First-principles data

Calculations on CsLi2Ba2MgF9 (P63/mmc) (compare: mixture) with PBEsol against the same mixture yield an energy in PBEsol above the mixture of its competing phases of 24 meV per atom.
Calculations on NaPbF3 (R3c, No. 161) (compare: mixture) with PBEsol against the same mixture yield an energy in PBEsol above the mixture of its competing phases of 11 meV per atom.
Calculations on ZrPtSi (Pnma, No. 62) (compare: mixture) with PBEsol against the same mixture yield an energy in PBEsol above the mixture of its competing phases of -122 meV per atom.
Calculations on LiBO2 (I-42d) (compare: mixture) with PBEsol against the same mixture yield an energy in PBEsol above the mixture of its competing phases of -49 meV per atom.
With PBEsol against the same mixture, we obtain for SmBi3 (Pm-3m, No. 221) (compare: mixture) an energy in PBEsol above the mixture of its competing phases of 25 meV per atom.
With PBEsol against the same mixture, we obtain for YPt2Al (P63/mmc) (compare: mixture) an energy in PBEsol above the mixture of its competing phases of 17 meV per atom.
Calculations on La2Be2TiO7 (P-42_1m, No. 113) (compare: mixture) with PBEsol against the same mixture yield an energy in PBEsol above the mixture of its competing phases of 34 meV per atom.
With PBEsol against the same mixture, we obtain for CsCl-type NiAl (compare: mixture) an energy in PBEsol above the mixture of its competing phases of -55 meV per atom.
Calculations on MgNi2Sb (Fm-3m, No. 225) (compare: mixture) with PBEsol against the same mixture yield an energy in PBEsol above the mixture of its competing phases of 64 meV per atom.
Calculations on KLi4Br5 (P21) (compare: mixture) with PBEsol against the same mixture yield an energy in PBEsol above the mixture of its competing phases of 32 meV per atom.
With PBEsol against the same mixture, we obtain for γ-MoC (compare: mixture) an energy in PBEsol above the mixture of its competing phases of -68 meV per atom.
With PBEsol against the same mixture, we obtain for KBaNbO4 (C2/m, No. 12) (compare: mixture) an energy in PBEsol above the mixture of its competing phases of 27 meV per atom.